r2SCAN+rVV10//rev-vdW-DF2 predicts that SiH₃SiH₂ on silicon-terminated tetragonal MoSi₂(112) with a pre-existing (CH₃)₃CN coverage of 2.4 per nm² (A = 1.65 nm²) (remark: the same calculation in rev-vdW-DF2 missed its lab check on clean surfaces; the clean surface's cell may differ in width) has a change in adsorbate binding energy from the clean surface (positive = weakened, negative = strengthened) of 0.50 eV.
r2SCAN with semicore states predicts that an In atom (bonded to 6 O at 2.11 to 2.42 Å) in amorphous In-Ga-Zn-O (In:Ga:Zn = 3:2:1) (defect-free quenched configuration #7) (remark: such values missed their lab check, which had only other elements; a learned potential made the glass) has a ¹¹⁵In quadrupolar coupling constant C_Q of -103 MHz.
r2SCAN+rVV10 gives one Mn atom on a free-standing InSe monolayer missing one Se atom from its upper face (remark: not checked against measurements; a trap on the path costs more to leave; from below, a trap on the path costs more to leave; assumes that the spin changes freely; leaving the opening costs more) a through-sheet diffusion barrier from above, starting at the landing site of 0.64 eV and an energy barrier for penetration through the sheet from below, measured from the landing site of 0.12 eV.
DD-r2SCAN gives the Be-vacancy pair (Be_{Ga}–V_{Ga}) in wurtzite gallium mononitride [P6₃mc, hexagonal] (net magnetization 2 μB (q = +2), 1 μB (q = +1)) (remark: the same atoms are lower as another defect; such barriers missed their lab check, and real ones can be far lower) a Marcus barrier for conduction-band electron capture by the +2 charge state of 1.54 eV and a Marcus barrier height for hole trapping at the defect with charge +1 of 0.01 eV.
HSE06 on r2SCAN geometries predicts that a Ga atom (neighbours O at 1.79, 1.82, 1.84 and 1.90 Å; nearest metal In at 2.83 Å; 2.52 Å from the defect) at an O vacancy (charge +2; the missing O was bonded to 2 In, 1 Ga and 1 Zn; nearest metals Zn at 2.0 Å, Ga at 2.5 Å, In at 2.6 Å, In at 2.7 Å and Ga at 2.8 Å) in amorphous In-Ga-Zn oxide (In:Ga:Zn = 2:1:2) (remark: such values missed their lab check; a learned potential made the glass) has a C_Q (e²qQ/h) of ⁷¹Ga of 18.6 MHz and an asymmetry parameter of the nuclear quadrupole interaction of 0.87.
HSE06 gives B substituting for In (B_{In}) in InAl₃P₄ [P4̄3m, cubic] (alloy with an ordered atomic arrangement) a closest boron–phosphorus distance, charge state 0 of 2.07 Å and a B off-site displacement, q = 0 of 0.02 Å.
r2SCAN predicts that the O-Y pair (O_{F}–Y_{Ca}) in cubic calcium difluoride (charge 0, C3v symmetry, local vibrational mode: the highest of 2, mainly a stretch of Y-O) has a KE(defect O)/KE(mode) of 0.79, a squared amplitude of the normalized mass-weighted eigenvector on an Y atom 2.10 Å from the defect O of 0.06 and a vibration angle of the defect's O atom from a ⟨111⟩ direction of 0 °.
r2SCAN with semicore states gives a Ga atom (bonded to 5 O at 1.84 to 2.02 Å) in amorphous In-Ga-Zn-O (In:Ga:Zn = 3:1:1) (defect-free quenched configuration #8) (remark: such values missed their lab check; a learned potential made the glass) a C_Q (e²qQ/h) of ⁷¹Ga of 14.0 MHz.